Calculated properties

amorphous Ta2O5 with 4.7 OH per nm², HfCl4 adsorbed on a full inhibitor layer of (dimethylamino)trimethylsilane (bound by SiMe3(NMe2) + H* → SiC3H9* + C2H7N; 3.9 per nm²), less one molecule per cell,, 1.27 nm² cell, gas at 10 Pa
functional: transition-state theory on ωB97M-V//r2SCAN+rVV10
remark: not checked against measurements; one patch of a glass that a learned potential made; the slab has a lower form; with estimated vibrations
log10 of the equilibrium fractional coverage by the intact molecule, ignoring reactions (250 °C): -4.2

amorphous SiO2 surface bearing 4.1 OH groups per nm², bis(tert-butylimido)bis(dimethylamido)molybdenum adsorbed on a full inhibitor layer of butylphosphonic acid (bound by BuPO3H2 + OH* → PC4H10O3* + H2O; 3.4 per nm²), less one molecule per cell,, 1.45 nm² supercell, gas pressure 10 Pa
functional: transition-state theory on rev-vdW-DF2//r2SCAN+rVV10
remark: not checked against measurements; one patch of a glass that a learned potential made; the slab has a lower form; with estimated vibrations
log10 of the equilibrium fractional coverage by the intact molecule, ignoring reactions (250 °C): -7.4

clean Pt(111) surface, HfCl4 adsorbed on a full inhibitor layer of acetic acid (bound by AcOH → C2H3O2* + ½ H2; 7.2 per nm²), 1.67 nm² supercell, gas pressure 10 Pa
functional: transition-state theory on rev-vdW-DF2//r2SCAN+rVV10
remark: not checked against measurements; with estimated vibrations
log10 of the equilibrium fractional coverage by the intact molecule, ignoring reactions (250 °C): -10.8

bare TiN(100), tricarbonyl(2,3-dimethylbutadiene)ruthenium adsorbed on a full inhibitor layer of pyridine (bound by pyridine → C5H4N* + ½ H2; 4.5 per nm²), 1.78 nm² cell, gas at 10 Pa
functional: transition-state theory on r2SCAN+rVV10
remark: not checked against measurements; its electronic state is in doubt; with estimated vibrations
log10 of the equilibrium fractional coverage by the intact molecule, ignoring reactions (250 °C): -10.3

amorphous Al2O3 with 7.2 OH per nm², tetrakis(ethylmethylamido)hafnium adsorbed, 2.22 nm² cell, gas at 10 Pa
functional: transition-state theory on ωB97M-V//r2SCAN+rVV10
remark: not checked against measurements; includes a surface proton's move; one patch of a glass that a learned potential made; the slab has a lower form
log10 of the equilibrium fractional coverage by the intact molecule, ignoring reactions (250 °C): -3.0

4H-SiC(0001) with each outermost Si atom capped by a single OH, HfCl4 adsorbed, 0.98 nm² supercell, gas pressure 10 Pa
functional: transition-state theory on optB88-vdW//r2SCAN+rVV10
remark: not checked against measurements; on the hexagonally stacked one of this polytype's two terraces
log10 of the equilibrium fractional coverage by the intact molecule, ignoring reactions (250 °C): -4.2

model native oxide of Mo: a-MoO3, 4.1 OH nm⁻², tetrakis(tert-butoxo)hafnium adsorbed, 1.46 nm² supercell, gas pressure 10 Pa
functional: transition-state theory on rev-vdW-DF2//r2SCAN+rVV10
remark: not checked against measurements; one patch of a glass that a learned potential made
log10 of the equilibrium fractional coverage by the intact molecule, ignoring reactions (250 °C): -9.4

clean W(110) surface, Mo(CO)6 adsorbed on a full inhibitor layer of iodoethane (bound by EtI → C2H4* + I* + ½ H2; 2.7 per nm²), 1.48 nm² supercell, gas pressure 10 Pa
functional: transition-state theory on r2SCAN+rVV10
remark: not checked against measurements; with estimated vibrations
log10 of the equilibrium fractional coverage by the intact molecule, ignoring reactions (250 °C): -8.9